Computed values

With r²SCAN+rVV10, we obtain for PtTeS in C2/m a permittivity at 633 nm (ε1) of 8.3 and a permittivity at 633 nm (ε2) of 22.